DFT results

PET-MAD-S 1.6 (machine-learned potential) gives Hf substituting for Nb in NbRuCu [I4mm] (1 in 9) a substitution energy of -0.55 eV.

optPBE-vdW gives BaSrAu2As2 [I-4m2] a density of states within about 0.4 eV of the Fermi level of 0.250 states/eV per atom.

PBEsol predicts that the Si_As defect in Th3P4-type Pa3As4 (substitution level 1/16) has a density of states within about 0.4 eV of the Fermi level of 1.569 states/eV per atom.

SevenNet-l3i5+D3(BJ) (machine-learned potential) gives GaMoO4F [P4/nmm] a lowest optical phonon at the zone centre (negative if imaginary) of -62.89 cm⁻¹.

HSE06 gives YBi3O4Se2 [Amm2] a density of 8.577 g/cm³, a mean distance to the nearest neighbour of 2.454 Å, a lattice constant a of 5.453 Å, a lattice constant b of 5.453 Å, a lattice constant c of 12.21 Å and a mean distance from Bi to its 4 nearest neighbours of 2.287 Å.

optB88-vdW predicts that the (100) facet of ZrPt7Si2 [I4/mmm] (slab thickness = 6.0 Å) (remark: doubtful: it includes the strain energy of another functional's geometry) has a surface energy of 2.11 J/m².

HSE06 gives the (10-11) facet of Ti7Sn4 [R-3m] (slab thickness = 9.5 Å) (remark: doubtful: it includes the strain energy of another functional's geometry) a surface energy of 1.75 J/m².

HISS gives a (10-10) surface slab of RhPdAs (roughly 11 angstroms thick, using the ordered phase's crystallographic axes, outermost palladium atoms replaced by copper) a work function of 4.59 eV.